Computed values

compound & case & theory & remark & reactive adsorption energy relative to the gas-phase molecule (negative = exothermic) [eV] \\
\hline
NF3 on the unhydroxylated clean wz-ZnO(10-10) surface & coverage 0.75 per nm², reacted: split into NF (on O) and 2 × F (on Zn), 2 F-N bonds opened & ωB97M-V//r2SCAN+rVV10 & not checked against measurements; other products may be lower & -2.91 \\
AlMe2(OiPr) adsorbed on bare TiN(111), ending in Ti & coverage 1.08 per nm², reacted: split into AlC5H12O (on Ti) and H (on Ti), 1 C-H bond opened & r2SCAN+rVV10 & this method missed its lab check; the slab's magnetism is unchecked; the slab's magnetism is probably much exaggerated; counts from the monomer, though the vapour can be largely dimers; other products may be lower & -5.09 \\
CF2 adsorbate on OCH3-modified α-cristobalite SiO2(101) (OCH3: 4.9 nm⁻²) & coverage 0.61 per nm², reacted: C2H3F2 (with CH3 from the surface, on O) & HSE06-D3//r2SCAN+rVV10 & not checked against measurements; other products may be lower & -3.69 \\
Ti(OiPr)4 adsorbed on fluorinated rutile TiO2(110), with 5.2 terminal F and 5.2 bridging F per nm² & coverage 0.65 per nm², reacted: split into TiC9H21O3 (on F) and C3H7O (on Ti), 1 Ti-O bond opened & r2SCAN+rVV10 & not checked against measurements; depends on the slab's thickness; the surface is metastable, as it has a lower form; other products may be lower & -1.80 \\
WCl6 adsorbed on bare monoclinic HfO2(-111) & coverage 0.76 per nm², reacted: split into WCl5 (on Hf and O) and Cl (on Hf), 1 W-Cl bond opened & rev-vdW-DF2//r2SCAN+rVV10 & not checked against measurements; other products may be lower & -2.95 \\
CO adsorption on GaN(10-10) bearing Ga–NH2 and N–H terminations, one per top atom & coverage 1.01 per nm², reacted: CH2NO (with NH2 from the surface, on Ga) & ωB97M-V//r2SCAN+rVV10 & not checked against measurements; other products may be lower & -0.16 \\
NF3 adsorbed on Si(100)-(2×1), with one F on each dimer atom & coverage 0.85 per nm², reacted: split into N (on Si) and 3 × F (on Si), 3 F-N bonds opened & rev-vdW-DF2//r2SCAN+rVV10 & not checked against measurements; other products may be lower & -11.76 \\
O3 adsorbed on GaAs(100)-(2×2), ending in As dimers with one H each & coverage 0.78 per nm², reacted: split into O2 (on As and Ga) and O (on As and Ga), 1 O-O bond opened & ωB97M-V//r2SCAN+rVV10 & not checked against measurements; other products may be lower & -5.09 \\